DFT results

chalcopyrite ZnSnAs2 [I-42d], Te substituting for Zn, 1 in 8 by DFT-PBEsol (remark: doubtful) => net spin magnetisation per cell 0.217 μ_B, maximum spin magnetic moment on a single atom 0.053 μ_B
Ba3Al2Sn3 [P21/m], neutral Ba vacancy (12-fold site), 32-atom cell by DFT-PBEsol (remark: doubtful) => net spin magnetisation per cell 0.355 μ_B, maximum spin magnetic moment on a single atom 0.018 μ_B